Within r2SCAN+rVV10, orthorhombic BaSi6N8 [Imm2, no. 44] is found to have an E_f of -1.38 eV atom⁻¹.
Within r2SCAN+rVV10, orthorhombic MoP4 [Pmc2_1, no. 26] (no spin) is found to have an E_f of -0.25 eV atom⁻¹.
Within r2SCAN+rVV10, monoclinic LaRuF7 [P2_1/c, no. 14] is found to have an E_f of -2.99 eV atom⁻¹.
InVO4 [P-1] was studied in r2SCAN meta-GGA, where its E_f equals -2.23 eV atom⁻¹.
Within r2SCAN+rVV10, SbAsSe4 [C2/m] is found to have an E_f of -0.04 eV atom⁻¹.
Within r2SCAN meta-GGA, Sr3RuSb3 [P3m1] is found to have an E_f of -0.92 eV atom⁻¹.
Within r2SCAN meta-GGA, Sm2CrCo3Si4 [P-4m2] is found to have an E_f of -0.66 eV atom⁻¹.
Within r2SCAN meta-GGA, HfPt4Al [Amm2] is found to have an E_f of -1.03 eV atom⁻¹.
TiIn [P4/mmm] was studied in r2SCAN meta-GGA, where its E_f equals -0.26 eV atom⁻¹.
Within r2SCAN meta-GGA, rhombohedral Mg5Co2Ni6Zn3 [R-3m, no. 166] is found to have an E_f of -0.06 eV atom⁻¹.
Within r2SCAN+rVV10, rhombohedral MgZn2Be2Te5 [R3m, no. 160] is found to have an E_f of -0.55 eV atom⁻¹.
Within r2SCAN meta-GGA, tetragonal Mg3Mn2N4 [P4_2/n, no. 86] is found to have an E_f of -0.78 eV atom⁻¹.